{"formula": "isolated Cu adatom at an Si-alloyed B-type step edge on Cu(111) (Si in alternate edge sites)", "xc": "transition-state theory on PBEsol with r2SCAN+rVV10's prefactor", "remark": "the same calculation in r2SCAN+rVV10 missed its lab check on barriers; the added element's arrangement is assumed", "ledge-diffusion hop rate per path along the step bottom at 25 °C [s⁻¹]": 4300, "ledge-diffusion hop rate per path along the step bottom at 100 °C [s⁻¹]": 250000, "ledge-diffusion hop rate per path along the step bottom at 250 °C [s⁻¹]": 2.5e+07, "ledge-diffusion hop rate per path along the step bottom at 400 °C [s⁻¹]": 3.3e+08}
{"formula": "isolated Rh adatom at an Si-alloyed B-type step edge on Rh(111) (Si in alternate edge sites)", "xc": "transition-state theory on PBEsol", "remark": "the same calculation in r2SCAN+rVV10 missed its lab check on barriers; the added element's arrangement is assumed", "ledge-diffusion hop rate per path along the step bottom at 25 °C [s⁻¹]": 6.4e-06, "ledge-diffusion hop rate per path along the step bottom at 100 °C [s⁻¹]": 0.022, "ledge-diffusion hop rate per path along the step bottom at 250 °C [s⁻¹]": 230, "ledge-diffusion hop rate per path along the step bottom at 400 °C [s⁻¹]": 40000}
{"formula": "isolated Ru adatom at the A-type step (square microfacet) of Ru(0001), with every third edge site occupied by Ti", "xc": "transition-state theory on PBEsol", "remark": "the same calculation in r2SCAN+rVV10 missed its lab check on barriers; the adatom is metastable, as it's lower once it enters or rearranges the surface; the added element's arrangement is assumed", "ledge-diffusion hop rate per path along the step bottom at 25 °C [s⁻¹]": 1e-09, "ledge-diffusion hop rate per path along the step bottom at 100 °C [s⁻¹]": 2.3e-05, "ledge-diffusion hop rate per path along the step bottom at 250 °C [s⁻¹]": 2.1, "ledge-diffusion hop rate per path along the step bottom at 400 °C [s⁻¹]": 1200}
{"formula": "lone iridium adatom at an A step on Ir(111) whose edge has tin in every second site", "xc": "transition-state theory on r2SCAN+rVV10", "remark": "this method missed its lab check on barriers; the adatom is metastable, as it's lower once it enters or rearranges the surface; the added element's arrangement is assumed", "ledge-diffusion hop rate per path along the step bottom at 25 °C [s⁻¹]": 2.6e-08, "ledge-diffusion hop rate per path along the step bottom at 100 °C [s⁻¹]": 0.00030, "ledge-diffusion hop rate per path along the step bottom at 250 °C [s⁻¹]": 12, "ledge-diffusion hop rate per path along the step bottom at 400 °C [s⁻¹]": 4600}